Tl(0001) contact to 1L BiOBr | r²SCAN+rVV10 with HSE06 band edges (remark: this method failed a lab check: a barrier's change between two contacts, against spectra) | electron barrier: -0.628 eV
Ir2Fe3 [C2/m, No. 12] | r²SCAN+SOC | orbital moments (spins along [0.42 0 1], Ir): 0.028 μB | orbital moments (spins along b, Ir): 0.005 μB
NiCoLaAs2 [I-4m2, No. 119] | r²SCAN+SOC | magnetic anisotropy constant: -0.16 MJ/m³ | magnetic anisotropy energy: -0.087 meV per magnetic atom
Ag(111) contact to 1L GaTe | r²SCAN+rVV10 | change of vacuum level on adding the sheet: -0.414 eV
PtLaGeSi2 [I4mm, No. 107] | DFT (r2SCAN) | field gradient's asymmetry (Si): 0.03
MoSeS [P-6m2, No. 187] | r²SCAN+SOC (remark: The undoped crystal's own electrons and holes change the coefficient by 10 μV/K or more up to 10¹⁸ per cm³ at 600 K and up to 10¹⁹ at 900 K, and the second set's often at heavier doping and lower temperature too. Those values hang on the gap, and on giving electrons and holes the same relaxation time. r2SCAN usually makes a gap too narrow. HSE06 gives these bands a gap of 0.97 eV) | undoped Seebeck coefficient (a, 300 K): -383 μV/K | undoped Seebeck coefficient (a, 600 K): -186 μV/K | undoped Seebeck coefficient (a, 900 K): -119 μV/K | undoped Seebeck coefficient (c, 300 K): 1234 μV/K | undoped Seebeck coefficient (c, 600 K): 706 μV/K | undoped Seebeck coefficient (c, 900 K): 481 μV/K
MgCaBaSb2 [Cmc21, No. 36] | HSE06+SOC | undoped Seebeck coefficient with scattering by density of states (300 K): 137 μV/K | undoped Seebeck coefficient with scattering by density of states (600 K): -1 μV/K | undoped Seebeck coefficient with scattering by density of states (900 K): -48 μV/K
zinc-blende BP, boron-site vacancy | hybrid DFT (HSE06) (remark: further charges may be stable) | transition level above valence band (+1/0): 0.32 eV | transition level below conduction band (+1/0): 1.64 eV | transition level above valence band (0/-1): 0.84 eV | transition level below conduction band (0/-1): 1.13 eV | transition level above valence band (-1/-2): 1.70 eV | transition level below conduction band (-1/-2): 0.26 eV